1. the reaction SiH3N(CH3)2* → SiH2N(CH3)2* + H* on Co/Si-terminated CoSi(100) precovered with 8.5 Cl per nm², 1.17 nm² cell: rev-vdW-DF2 (remark: the surface itself rearranges; the layer rearranges into a higher form than its reference, and a lower one may exist) Si-H distance in the transition state (breaking bond) 2.44 Å, magnitude of the transition state's imaginary frequency (rigid slab) 489 cm-1, net Bader charge on the adsorbate in the transition state 0.21 e, zero-point correction to the forward barrier -0.05 eV
2. SiH₄* dissociation to SiH₃* + H* on the Si-terminated (011) surface of MnP-type RhSi, axes ordered b < a < c, with a precoverage of 15.2 Si per nm², lateral cell area: 1.58 nm²: rev-vdW-DF2 Si-H distance in the transition state (breaking bond) 1.71 Å, magnitude of the transition state's imaginary frequency (rigid slab) 291 cm-1, net Bader charge on the adsorbate in the transition state -0.20 e, zero-point correction to the forward barrier -0.05 eV
3. elementary step SiHCl₃* → SiCl₃* + H* on the Pt-precovered (17.7 per nm²) Si-terminated PtSi(011) surface, axes b < a < c, lateral cell area: 1.58 nm²: rev-vdW-DF2 (remark: the saddle is mainly another motion than the bond's breaking) Si-H distance in the transition state (breaking bond) 1.55 Å, magnitude of the transition state's imaginary frequency (rigid slab) 37 cm-1, net Bader charge on the adsorbate in the transition state 0.07 e, zero-point correction to the forward barrier -0.01 eV
4. the reaction SiHI3* → SiI3* + H* on Mo/Si-terminated tetragonal MoSi2(110): rev-vdW-DF2 (remark: it probably has a faster way to split) Si-H distance in the transition state (breaking bond) 2.90 Å, magnitude of the transition state's imaginary frequency (rigid slab) 589 cm-1, net Bader charge on the adsorbate in the transition state -1.04 e, zero-point correction to the forward barrier -0.06 eV
5. cleavage of SiH₂I₂* into SiHI₂* + H* on a tetragonal WSi₂(112) slab terminated by Si and pre-covered by 4.0 N(CH₃)₂ per nm², lateral cell area: 1.24 nm²: rev-vdW-DF2 (remark: the barrier may be too low, as DFT didn't follow the whole path) Si-H distance in the transition state (breaking bond) 2.07 Å, magnitude of the transition state's imaginary frequency (rigid slab) 283 cm-1, net Bader charge on the adsorbate in the transition state -0.56 e, zero-point correction to the forward barrier -0.13 eV
6. Si₃H₈* → SiH₃SiH₂SiH₂* + H* on Si-terminated C54-TiSi₂(111) with 15.4 F/nm² preadsorbed, lateral cell area: 1.36 nm²: rev-vdW-DF2 (remark: the layer has a lower arrangement that the search missed; the surface itself rearranges; counts from the reactant's rearranged layer; may include a further rebuilding of the surface) Si-H distance in the transition state (breaking bond) 1.93 Å, magnitude of the transition state's imaginary frequency (rigid slab) 687 cm-1, net Bader charge on the adsorbate in the transition state -0.07 e, zero-point correction to the forward barrier -0.06 eV
7. Si₂H₆* → SiH₃SiH₂* + H* step on Si-terminated Mo₃Si(110) at a N(CH₃)₂ precoverage of 3.7 nm⁻², lateral cell area: 1.35 nm²: rev-vdW-DF2 (remark: the saddle has no imaginary mode on a rigid slab; the layer rearranges into a higher form than its reference, and a lower one may exist; the search may have missed a lower arrangement of the layer) Si-H distance in the transition state (breaking bond) 2.07 Å, net Bader charge on the adsorbate in the transition state -1.00 e, zero-point correction to the forward barrier -0.08 eV